[DFT (PBEsol)] B2Ga2LuY3 in Cm, No. 8 (remark: doubtful: the cell and its end members may not have kept one structure): Y3LuB4–Y3LuGa4 mixing energy (Cm endmembers as reference) = 195.4 meV atom⁻¹
[MACE-MPA-0 (machine-learned potential)] BGa3LuY3 in Cm, No. 8 (remark: doubtful: the cell and its end members may not have kept one structure): Y3LuB4–Y3LuGa4 mixing energy (Cm endmembers as reference) = 132.6 meV atom⁻¹